First-principles data

Compound; Symmetry; Case; Theory; Remark; Result
WSe2 monolayer; -; one impact of a neutral 25 eV Xe atom, incident along the normal, aimed at a point 0.1 Å from the highest W atom, on a line that passes 1.84 Å from Se at the top and 1.87 Å from Se at the top, slab at 0 K, depths below the host's highest atom, negative above it; r2SCAN molecular dynamics; one trajectory, not a mean; "projectile depth d(t = 77.9 fs) -0.57 Å; projectile depth d(t = 119.1 fs) -0.79 Å; projectile depth d(t = 161.1 fs) -1.32 Å; projectile depth d(t = 196.7 fs) -1.98 Å; projectile depth d(t = 250.8 fs) -3.25 Å; projectile depth d(t = 276.9 fs) -3.89 Å"
uncoated ZrN(100) substrate; -; ordered monolayer of the carboxylic acid C11H5F17O2 (R-COOH → RCOO* + ½ H2, R = 1H,1H,2H,2H-perfluorodecyl), 3.82 molecules per nm², 2 per cell; rev-vdW-DF2; not checked against measurements; "energy change per molecule on reaction of the gas with the uncoated surface (negative if energy is released) -3.51 eV; reaction energy per unit area relative to the uncoated surface and gas-phase molecules (negative = favorable) -13.4 eV/nm²; substrate workfunction (WF) before SAM deposition 2.73 eV"
o-hafnium(IV) oxide; Pca2_1, No. 29; Ta–La complex (Ta(Hf)–La(Hf)), charge +1, spin 1/2, about C1 symmetry, nucleus: O with 1 O at 2.07 Å and 4 Hf at 2.19 to 2.32 Å, 2.07 Å from the atom with the most spin; hybrid DFT (HSE06); "a lower, rearranged state exists; the electron may be partly the host's own"; "¹⁷O principal hyperfine coupling constant (smallest in magnitude) -4.86 MHz; intermediate-magnitude principal value of the ¹⁷O hyperfine tensor -5.33 MHz; principal component of A(¹⁷O) with the largest absolute value -204 MHz; core correction A_1c to the ¹⁷O Fermi-contact hyperfine coupling 56.9 MHz"
amorphous In-Ga-Zn oxide (In:Ga:Zn = 5:1:6); -; "O atom (bonded to 3 In; 2.91 Å from the defect) at an O vacancy (charge +2; the missing O was bonded to 2 In and 2 Zn; nearest metals Zn at 2.1 Å, In at 2.2 Å, In at 2.6 Å, Zn at 2.8 Å and Zn at 3.1 Å)"; HSE06 on r2SCAN geometries; "such values missed their lab check; a learned potential made the glass"; ¹⁷O QCC (C_Q) 5.74 MHz
shorted MIM capacitor with a wurtzite AlN(0001) dielectric and W(110) electrodes; -; 8 cation planes thick, bcc W strained to fit the film, abrupt single-domain model, polarized from bottom to top, with one N vacancy in the layer of cation plane 7 from the bottom, one per 42 Å², neutral cell; PBEsol on r2SCAN+rVV10 geometries; not checked against measurements; vacancy formation energy E_f (N2 reference at 0 K, no correction) 4.61 eV
beta-gallium sesquioxide; -; Cl–C complex (Cl(O)–C(O)), charge 0, spin 1/2, on the O site with 3 Ga at a mean 1.91 Å and the O site with 4 Ga at a mean 2.01 Å, about Cs symmetry, nucleus: Ga with 3 O at 1.84 to 1.88 Å and 1 C at 1.91 Å, 1.91 Å from the atom with the most spin; PBEsol on HSE06 geometries; this charge is never the stable one; "⁶⁹Ga quadrupole coupling constant -46.2 MHz; net unpaired spin inside the atomic Voronoi polyhedron 0.007 electrons"
B4 zinc monoxide; -; S–Cu complex (S(O)–Cu(Zn)), charge +1, spin 1, about Cs symmetry; hybrid DFT (HSE06); -; "total spin population on the Cu atoms 0.90 electrons; total spin population on the O atoms 0.67 electrons; total spin population on the S atoms 0.38 electrons; total spin population on the Zn atoms 0.05 electrons"
amorphous Ga-Zn oxide (Ga:Zn = 1:2); -; "Ga atom (bonded to 4 O; 2.71 Å from the defect) at interstitial H (charge -1; as H on metal; nearest metals Zn at 1.7 Å, Zn at 1.7 Å, Zn at 2.6 Å, Ga at 2.7 Å and Zn at 2.7 Å)"; DFT (r2SCAN); "not checked against measurements; a learned potential made the glass; usually not the lowest form at this charge; without the cell's charged background, about 0.2 eV higher per unit of positive charge; with the core hole its sign may differ"; "ΔE_B(Ga 1s, initial state) with respect to the pristine-film Ga average 0.03 eV; initial-state contribution to the Ga 1s binding energy shift, referenced to the same atom with no defect present -0.09 eV"
reaction of MoF5 with SiHCl3 to form Mo(SiCl3)F4 and HF in the gas phase; -; -; transition-state theory with Eckart tunneling on PW6B95-D3(BJ)//ωB97X-D3(BJ) (ωB97X-V for some structures); not checked against measurements; "log10 k at 100 °C (high-pressure limit, k in cm³ molecule⁻¹ s⁻¹) -35.2; log10 k at 200 °C (high-pressure limit, k in cm³ molecule⁻¹ s⁻¹) -31.0; log10 k at 300 °C (high-pressure limit, k in cm³ molecule⁻¹ s⁻¹) -28.3; log10 k at 400 °C (high-pressure limit, k in cm³ molecule⁻¹ s⁻¹) -26.3"
solid La(C12H19)3 (C12H19 has SMILES Cc1c(C)c(C)[c-](C(C)C)c1C); -; molecular crystal, space group C2/c, 4 formula units per primitive cell; rev-vdW-DF2; "this method missed its lab check on differences between like compounds; this functional's sublimation energies depend on the pseudopotentials"; "static sublimation energy without vibrational contributions 180.7 kJ mol⁻¹; ΔH_sub(298 K) estimated as ΔE_static − 2RT 175.8 kJ mol⁻¹; crystal dissociation energy into unrelaxed monomers 189.6 kJ mol⁻¹; energy change upon gas-phase geometry optimization of a molecule extracted from the crystal -8.9 kJ mol⁻¹"
bare α-quartz SiO2(0001), closed by siloxane bridges; -; "C atom (bonded to 3 H and C; one of 2 alike) of intact adsorbed AlMe2(OiPr), coverage 0.70 per nm²"; PBEsol ΔSCF on r2SCAN+rVV10 geometries; not checked against measurements; C 1s core-level shift with respect to C bound to 3 H and one C in gas-phase dimethylaluminum isopropoxide (DMAI) 0.21 eV
bare CoSi2(111), ending in a Si-Co-Si trilayer; -; "C atom (in CH3; bonded to 3 H, and to Si of the surface) of reacted InMe3 (split into CH3In (on Co and Si), CH3 (on Co and Si) and CH3 (on Si)), coverage 0.91 per nm²"; PBEsol ΔSCF on r2SCAN+rVV10 geometries; "not checked against measurements; other products may be lower"; E_B(C 1s) + Φ(adsorbate-free surface) − E_B(C 1s, C bonded to 3 H and In in gas-phase InMe3) -0.73 eV